We ran r2SCAN with HSE06 band edges on antisite Mg on the Si sublattice (Mg(Si)) in akimotoite (magnesium metasilicate) [#148] (remark: further charges may be stable) and found that its emission FWHM at 300 K for electron capture in charge state -1 is 0.90 eV.